Task: estimate the r2SCAN result for the complex formed by a lithium dopant on a gallium site and a tin dopant on a gallium site (Li_Ga–Sn_Ga) in gallium(III) nitride (GaN) (most stable configuration of each charge state) (remark: not checked against measurements).
Answer: relaxation volume (charge state -1, electron reservoir at the VBM) 6.8 Å3, charge-state -1 relaxation volume, Fermi level pinned to the conduction band edge 1.1 Å3, gradient of formation energy against tensile biaxial strain, (001) plane, charge -1, p-type limit (EF at VBM) -131 meV/%, rate of change of the formation energy with uniaxial-stress tensile strain along [100], q = -1, Fermi energy at the valence band edge, lowest value over orientations -45 meV/% and upper limit over orientations of the formation energy vs. tensile strain slope, uniaxial stress along [100], charge -1, Fermi energy at the valence band edge -43 meV/%

Q: What does r²SCAN+rVV10//rev-vdW-DF2 give for N₂ on the mixed aluminum/ruthenium-terminated RuAl (110) surface (remark: the same calculation in rev-vdW-DF2 missed its lab check; the slab's lower magnetic state isn't used)?
A: The E_ads (negative if bound) is -0.99 eV and the formation energy relative to NH₃(g) and H₂(g) is 1.00 eV.

Task: estimate the HSE06 ΔSCF on r²SCAN+rVV10 geometries result for a C atom (in a molecule with no bond to the surface; bonded to O and 2 C; one of 2 alike) of intact adsorbed hexafluoroacetylacetone (enol) on low-cristobalite SiO₂ (101) facet terminated by single silanols at 4.9/nm² (areal coverage of 0.61 per square nanometer) (remark: not checked against measurements; less sure, as electrons probably drifted into a level that the hole pulls down).
Answer: core-level C 1s binding-energy shift (relative to C bonded to O and 2 C in gaseous Hhfac, a mean over 2 such atoms) -0.20 eV

Q: What does DD-PBE0 on HSE06 geometries give for a rhodium dopant on an indium site (Rh_In) in bixbyite indium(III) oxide (charge +2, spin 1, on the In site with 6 O at a mean 2.18 Å, about Ci symmetry, nucleus: In with 6 O at 2.10 to 2.39 Å, 3.37 Å from the atom with the most spin, mean of 2 alike) (remark: the isotropic part lacks core polarization)?
A: The Fermi contact hyperfine parameter a of ¹¹⁵In is -2.14 MHz and the ¹¹⁵In anisotropic HF coupling A_aniso (A∥ = A_iso + 2A_aniso) is 3.27 MHz.

Q: What does transition-state theory on r²SCAN+rVV10 give for the reaction Si-O + CH3OH → Si-OCH3 + H-O of one molecule with one Si-O bond in amorphous La₂Si₂O₇ network (at one 1.63 Å bond picked for a low transition state and for a low product, with the attacked Si bonded to 4 O, and the leaving O to 1 Si and 2 La at angles of 100° and 130° to the bond) (remark: not checked against measurements; a learned potential made the glass; other bonds change too; the highest of 2 saddles; includes the molecule's move from another atom, where it may react more easily; no tunnelling or back reaction)?
A: The log10 of the pre-exponential factor in s⁻¹ at 25 °C, including the zero-point contribution is 14.6, the log10 of the pre-exponential factor in s⁻¹ at 400 °C, including the zero-point contribution is 13.5 and the log10 of the pre-exponential factor in s⁻¹ at 900 °C, including the zero-point contribution is 13.2.

Task: estimate the rev-vdW-DF2 result for 5 MoI₄ + 3 SiHCl₃ + 3 H₂ → Mo₅Si₃ + 10 I2 + 9 HCl (Mo₅Si₃ solid, all other species gaseous) (remark: this method missed its lab check, putting depositions too far uphill).
Answer: ZPE-uncorrected reaction energy (electronic energies only) 8.49 eV, ΔG_rxn (200 °C, each gas at 1 bar) 4.04 eV, ΔG_rxn (300 °C, each gas at 1 bar) 3.16 eV and ΔG_rxn (400 °C, each gas at 1 bar) 2.30 eV

Q: What does r2SCAN give for Tl-doped β-Ga₂O₃ (C2/m, 1.67% of Ga sites substituted, 6.3×10²⁰ cm⁻³) (neutral dopants periodically arranged on Cs sites with 6-fold oxygen coordination, undoped lattice constants from r2SCAN, SOC omitted) (remark: the same calculation in HSE06 missed its lab check; another form is close in energy, and other methods may prefer it)?
A: The calculated ΔEg on doping (host-like band edges) is -0.065 eV.

Task: estimate the HSE06 on r²SCAN+rVV10 geometries result for Ca-doped polar orthorhombic Hf₀.₅Zr₀.₅O₂ (Pca2₁) with Ca on 6.25% of cation sites and charge-compensating vacancies on 3.12% of O sites ((001) film with εxx = εyy = -2% in the film plane, one Hf₁₅Zr₁₅Ca₂O₆₂ SQS supercell, homogeneous reversal, former spacer layers carrying the polarization afterwards and former polar layers acting as spacers) (remark: not checked against measurements).
Answer: energy barrier for polarization reversal 61.3 meV per formula unit

Q: What does optB86b-vdW on r²SCAN geometries give for ruthenium diffusion via vacancies in iridium monosilicide (IrSi) [Pnma] (substitutional on the Ir site, paired with an Ir vacancy, b < a < c setting) (remark: not checked against measurements; an upper bound; activation energies built on it missed their lab check)?
A: The Em in the (100) plane is 2.59 eV, the upper-bound activation energy for migration in three dimensions is 2.90 eV and the highest transition-state energy among the impurity hops, referenced to the ground-state impurity–vacancy complex is 2.52 eV.

Task: estimate the r2SCAN result for an O atom (bonded to 2 In and 1 Ga; 3.29 Å from the defect) at an O vacancy (charge 0; the missing O was bonded to 3 In and 1 Ga; nearest metals Ga at 1.6 Å, In at 2.1 Å, In at 2.6 Å, In at 2.6 Å and Ga at 3.6 Å) in amorphous In-Ga oxide (In:Ga = 1:1) (remark: not checked against measurements; a learned potential made the glass; with the core hole its sign may differ).
Answer: ΔEB(O 1s, initial state) with respect to the pristine-film O average -0.07 eV and initial-state oxygen 1s core-electron binding energy minus that of the same atom without the defect 0.17 eV

Q: What does r²SCAN with HSE06 band edges give for a ruthenium dopant on a zinc site (Ru_Zn) in ordered Mg₀.₂₅Zn₀.₇₅Se [P-43m] (ordered alloy, at the chemical-potential limit that minimizes the defect formation energy, μ_Ru = 0 eV and μ_Zn = -0.92 eV referenced to the elements) (remark: an unsure finite-size correction; not checked against measurements)?
A: The charge-state +3 formation energy (EF at the VB maximum) is 1.31 eV.

Task: estimate the r²SCAN+rVV10 result for layered hexagonal (held flat) GaN with Mg on 37.5% of the cation sites and W on 12.5% of the cation sites (stress-free, one quasi-random Ga24Mg18W6N48 cell) (remark: an electronic state is unsure).
Answer: average QTAIM atomic charge of Ga 1.67 e, average QTAIM atomic charge of Mg 1.71 e, average QTAIM atomic charge of W 2.51 e and average QTAIM atomic charge of N -1.79 e

Q: What does rev-vdW-DF2//r²SCAN+rVV10 give for the reaction Co* + 2 Cl* + H(Me2amd)(g) → CoCl(Me2amd)(g) + HCl(g) (Me2amd = N,N'-dimethylacetamidinate) at the added Co atom (originally bonded to 4 Cl) on CoCl₂(10-14) with a single extra CoCl₂ formula unit (1.49 nm² supercell) (remark: r2SCAN+rVV10 missed its lab check on which materials etch)?
A: The total reaction energy per atom removed is 1.34 eV.

Task: estimate the r²SCAN + T-matrix and Boltzmann transport result for V on C's site in 3C-SiC [F-43m] (charge +1, 2 unpaired electrons, V relaxed off the site, like an interstitial beside a vacancy, no free-carrier scattering, 1e20 defects/cm³) (remark: this method missed its lab check on dopants that give free carriers; the defect's scattering is probably a little low; leaves out scattering by the defect's spin or reorientation).
Answer: mean defect-induced phonon scattering rate at 2 THz 1.2 ns⁻¹, mean defect-induced phonon scattering rate at 3 THz 18 ns⁻¹, mean defect-induced phonon scattering rate at 4 THz 280 ns⁻¹, mean defect-induced phonon scattering rate at 6 THz 150 ns⁻¹, mean defect-induced phonon scattering rate at 8 THz 230 ns⁻¹ and mean defect-induced phonon scattering rate at 12 THz 170 ns⁻¹

Task: estimate the HSE06 result for yttrium substituting for tungsten next to one hydrogen adatom in free-standing monolayer 2H-WS₂ (remark: the same atoms are lower as another defect; such sites, shapes and spins missed their lab check).
Answer: Bader (QTAIM) charge of the Y atom, q = -2 1.71 e, nearest-neighbor distance of the H atom (to S) in the -2 charge state 1.41 angstrom and Bader (QTAIM) charge of the H atom, q = -2 0.03 e

Q: What does HSE06 ΔSCF on r²SCAN geometries give for an O atom (of a hydroxyl; neighbours Ga at 1.93 Å (which has 4 O), Zn at 2.18 Å (3 O), Ga at 2.23 Å (5 O); H at 1.008 Å; 1.01 Å from the defect) at interstitial H (charge -1; as a hydroxyl; nearest metals Ga at 2.4 Å, Ga at 2.6 Å, Zn at 2.6 Å, Ga at 2.7 Å and Zn at 2.9 Å) in Ga-Zn-O in the amorphous phase (Ga:Zn at. ratio 5:1) (remark: a learned potential made the glass; metals trap two of the electrons; includes a lasting rearrangement of the glass; without the cell's charged background, about 0.2 eV higher per unit of positive charge)?
A: The ΔBE(O 1s) relative to the O mean in the defect-free film is 1.46 eV.

Task: estimate the DD-PBE0 on HSE06 geometries result for a manganese dopant on a silicon site (Mn_Si) in sinoite (disilicon dinitride oxide) (charge +1, spin 1, about C1 symmetry, nucleus: Mn with 1 O at 1.68 Å and 3 N at 1.75 to 1.76 Å, part of the defect and with the most spin).
Answer: Voronoi spin population of the atom 2.010 electrons

Q: What does a mean-field microkinetic model on r²SCAN+rVV10//rev-vdW-DF2 (worse than guessing on published processes) give for W thermal ALD process W(CH₃)₆/O₂/CH₃OH on W(110) (doses: 10 Pa for 2 s then 100 Pa for 10 s then 100 Pa for 10 s, with 5 s purges) (remark: this model missed its lab check; the model has no sink for the precursor's carbon, so any that stays limits growth; saturation is unsure, as dense layers rebuild the surface; self-limited growth, with solid WO2 favoured)?
A: The net W GPC at 100 °C is 0.40 atoms/nm².

Task: estimate the RPBE//rev-vdW-DF2 result for the reaction Cu(hfac)(cod)* → Cu(cod)* + hfac* on Al/Cu-terminated θ-CuAl2(101) (cod: 1,5-cyclooctadiene, hfac: hexafluoroacetylacetonate) (remark: it probably has a faster way to split).
Answer: Ea from the adsorbed reactant 0.09 eV and transition-state energy relative to the gas-phase reactant -0.16 eV

Q: What does HISS give for Al on C's site next to interstitial H in C [Fd-3m] (net spin 1 μB at charge -1 and 0 μB at charge -2) (remark: the pair isn't bound at some charges; such values missed their lab check)?
A: The emission FWHM at 0 K for hole capture in charge state -2 is 0.28 eV.

Q: What does r2SCAN give for gold interstitial in hydrogenated silicon nitride glass (SiN:H), 20 at.% hydrogen (charge 0 e, most stable site in each amorphous cell, cell-averaged) (remark: not checked against measurements; the glass is a bond-switching model; the guest binds to a flaw of the glass in some cells)?
A: The solution energy with respect to elemental bulk Au is 2.07 eV and the solution energy referenced to the isolated Au atom is -1.36 eV.

Q: What does r2SCAN give for a Zn atom (bonded to 4 O; 2.71 Å from the defect) at interstitial H (charge -1; as a hydroxyl; nearest metals Zn at 2.4 Å, Zn at 2.4 Å, Zn at 2.7 Å, Zn at 2.9 Å and Ga at 3.3 Å) in Ga-Zn-O in the amorphous phase (Ga:Zn at. ratio 1:2) (remark: not checked against measurements; a learned potential made the glass; metals trap two of the electrons, and in HSE06 such forms are almost never as stable as charge +1; includes a lasting rearrangement of the glass; without the cell's charged background, about 0.2 eV higher per unit of positive charge; with the core hole its sign may differ)?
A: The ΔEB(Zn 1s, initial state) with respect to the pristine-film Zn average is 0.16 eV and the initial-state zinc 1s core-electron binding energy minus that of the same atom without the defect is 0.26 eV.

Task: estimate the r2SCAN result for Al diffusion along the Σ13 (320)[001] symmetric tilt grain boundary in fcc Cu (remark: this method missed its lab check).
Answer: substitutional Al energy relative to the most stable Al site there 0.00 eV, relative energy of the substitutional Al–vacancy pair on Cu sites, referenced to the most stable Al state there 0.25 eV and relative energy of the Al interstitial or interstitialcy, referenced to the most stable Al state there 0.28 eV

Q: What does optB88-vdW//rev-vdW-DF2 give for the reaction (CH3)2NNH2* → CH3N(CH2)NH2* + H* on Ir(111) precovered with 1.9 hfac per nm² (1.61 nm² cell, hfac: hexafluoroacetylacetonate) (remark: the same calculation in rev-vdW-DF2 missed its lab check on clean surfaces' barriers)?
A: The Ea from the adsorbed reactant is 0.93 eV.

Q: What does HSE06 on r²SCAN geometries give for an In atom (neighbours O at 2.10, 2.15, 2.15, 2.18, 2.20 and 2.27 Å; nearest metal In at 3.17 Å; 4.59 Å from the defect) at an O vacancy holding one H (charge 0; as H on metal; the missing O was bonded to 1 In, 2 Ga and 1 Zn; nearest metals Ga at 1.8 Å, In at 1.9 Å, Zn at 2.6 Å, Ga at 2.6 Å and In at 3.6 Å) in In-Ga-Zn oxide (amorphous, 1:2:1 metal atomic ratio) (remark: a learned potential made the glass; this form is never the stable one in HSE06)?
A: The s-projected atomic spin population (PAW sphere) is 0.003 electrons, the p-projected spin density integrated over the atomic PAW sphere is 0.002 electrons and the on-site d spin population (PAW sphere) is 0.001 electrons.

Q: What does ωB97M-V//ωB97X-D3(BJ) give for the product complex of the gas-phase ligand exchange SiH3N(CH3)2 + In(CH3)3 → SiH2(CH3)(N(CH3)2) + InH(CH3)2 (multiplicity = 1) (remark: not checked against measurements)?
A: The 298 K enthalpy referenced to the isolated reactants is -99.2 kJ mol⁻¹.

Task: estimate the transition-state theory on r²SCAN+rVV10 result for a single Fe adatom at an A step (with a square microfacet) of Au(111) (remark: this method missed its lab check on barriers; the adatom is metastable, as it's lower once it enters or rearranges the surface).
Answer: hopping rate per path for step descent at 25 °C 31000 s⁻¹, hopping rate per path for step descent at 100 °C 1.3e+06 s⁻¹, hopping rate per path for step descent at 250 °C 8.8e+07 s⁻¹ and hopping rate per path for step descent at 400 °C 9.2e+08 s⁻¹

Q: What does harmonic transition-state theory on r²SCAN+rVV10//rev-vdW-DF2 give for the reaction Al(hfac)I* → AlI* + hfac* on Al/Cu-terminated η2-CuAl(001) (axes b < c < a) (hfac: hexafluoroacetylacetonate) (remark: the same calculation in rev-vdW-DF2 missed its lab check on barriers; the barrier may be too low, as DFT didn't follow the whole path)?
A: The log10(kf/s⁻¹) at 200 °C is -7.3, the log10(kf/s⁻¹) at 300 °C is -3.6, the log10(kf/s⁻¹) at 400 °C is -1.1 and the log₁₀(k_−1/s⁻¹), reverse step, per site with θ = 1 for each reacting adsorbate, T = 300 °C is 5.9.

Q: What does LAK on r²SCAN geometries give for an O atom (bonded to 3 Ga; 3.10 Å from the defect) at an O vacancy (charge +2; the missing O was bonded to 3 Ga; nearest metals Ga at 2.0 Å, Ga at 2.2 Å, Ga at 2.6 Å, Ga at 3.1 Å and Ga at 3.4 Å) in amorphous form of Ga₂O₃ (remark: such values missed their lab check; a learned potential made the glass)?
A: The NQCC C_Q for ¹⁷O is 5.56 MHz.

Task: estimate the B2GP-PLYP-D3(BJ)//ωB97X-D3(BJ) result for the gas-phase dissociative electron attachment e⁻ + TiH(iPr)3 → Ti(iPr)3 + H⁻ (remark: not checked against measurements).
Answer: Eth (thermochemical, 0 K) 2.46 eV

Q: What does HSE06 on r²SCAN geometries give for an In atom (with a share of the trapped electrons; neighbours O at 2.07, 2.18, 2.27 and 2.44 Å; nearest metal Ga at 2.59 Å; 2.16 Å from the defect) at an O vacancy holding one H (charge -1; as H on metal; the missing O was bonded to 1 In, 1 Ga and 2 Zn; nearest metals Zn at 1.9 Å, Zn at 2.0 Å, Ga at 2.0 Å, In at 2.2 Å and Zn at 2.8 Å) in amorphous In-Ga-Zn oxide (In:Ga:Zn = 1:3:6) (remark: such values missed their lab check, which had only other elements; a learned potential made the glass; it may ionize in a larger cell; metals trap two of the electrons, and in HSE06 such forms are almost never as stable as charge +1; the sign means little, as η is near 1)?
A: The C_Q (e²qQ/h) of ¹¹⁵In is 389 MHz and the electric field gradient asymmetry parameter is 0.89.

Task: estimate the ωB97X-D3(BJ) result for the entrance-channel complex of the gas-phase Ta(CH₃)₃Cl₂ + HBr → Ta(CH₃)₃BrCl + HCl protolysis (multiplicity = 1).
Answer: H-Cl bond distance (bond that forms during the reaction) 2.54 angstrom and Mayer bond order for the hydrogen–chlorine bond established in the course of the reaction 0.03